{"compound": "Td-WSe2", "system": "sheet, 2-layer stack", "method": "PET-OMat-S+D3(BJ) (machine-learned potential)", "cleavage energy E_cl [J/m²]": 0.6}
{"compound": "monoclinic ordered MoSe1.5Te0.5", "space_group": "Cm, #8", "system": "sheet, 1-layer-thick film", "method": "DFT (LDA)", "cleavage energy E_cl [J/m²]": 0.2}
{"compound": "monoclinic NbW3S8", "space_group": "Cm, #8", "system": "sheet, 2-layer stack", "method": "r2SCAN+D3(BJ)", "cleavage energy E_cl [J/m²]": 0.5}
{"compound": "graphite (C)", "space_group": "P63/mmc, #194", "system": "sheet, 1-layer-thick film", "method": "rev-vdW-DF2", "cleavage energy E_cl [J/m²]": 0.4}
{"compound": "trigonal TiS2", "space_group": "P-3m1, #164", "system": "sheet, 3-layer stack", "method": "r2SCAN+rVV10", "cleavage energy E_cl [J/m²]": 0.4}
{"compound": "hexagonal BN", "space_group": "P-6m2, #187", "system": "sheet, 3-layer stack", "method": "rev-vdW-DF2", "cleavage energy E_cl [J/m²]": 0.4}
{"compound": "rhombohedral BiSbS3", "space_group": "R3m, #160", "system": "sheet, 2-layer stack", "method": "DFT (LDA)", "cleavage energy E_cl [J/m²]": 0.3}
{"compound": "HfSn2S6", "space_group": "C2/m", "system": "sheet, 1 layer", "method": "PET-OMat-S+D3(BJ) (machine-learned potential)", "cleavage energy E_cl [J/m²]": 0.3}
{"compound": "orthorhombic SnO", "space_group": "Pmn21, #31", "system": "sheet, 4-layer stack", "method": "PBE+D3(BJ)", "cleavage energy E_cl [J/m²]": 0.4}
{"compound": "monoclinic ScAgBr4", "space_group": "P2/m, #10", "system": "sheet, 1-layer-thick film", "method": "MACE-MPA-0+D3(BJ) (machine-learned potential)", "cleavage energy E_cl [J/m²]": 0.2}
{"compound": "rhombohedral SnZnSe2", "space_group": "R3m, #160", "system": "sheet, 2-layer stack", "method": "SevenNet-l3i5+D3(BJ) (machine-learned potential)", "cleavage energy E_cl [J/m²]": 0.4}
{"compound": "Bi2Te3", "space_group": "R-3m", "system": "sheet, 3 layers", "method": "PBE+D3", "cleavage energy E_cl [J/m²]": 0.4}
{"compound": "monoclinic Ga4N3Cl3", "space_group": "Cm, #8", "system": "sheet, 2-layer stack", "method": "MACE-MPA-0+D3(BJ) (machine-learned potential)", "cleavage energy E_cl [J/m²]": 0.3}
{"compound": "monoclinic ordered In0.75Ga0.25Se0.75S0.25", "space_group": "Pm, #6", "system": "sheet, 3-layer stack", "method": "PBE+D3(BJ)", "cleavage energy E_cl [J/m²]": 0.3}
{"compound": "monoclinic ordered W0.5Mo0.5SSe", "space_group": "Pm, #6", "system": "sheet, 1-layer-thick film", "method": "r2SCAN+D3(BJ)", "cleavage energy E_cl [J/m²]": 0.5}
{"compound": "monoclinic CrNbS4", "space_group": "Cm, #8", "system": "sheet, 2-layer stack", "method": "PBE+D3(BJ)", "cleavage energy E_cl [J/m²]": 0.6}